Computed values

orthorhombic Ti$_3$Rh$_4$In (Pmma, orthorhombic)
functional: DFT-r2SCAN
interband contribution to ε$_2$ at 3 eV: 26
interband contribution to ε$_2$ at 5 eV: 10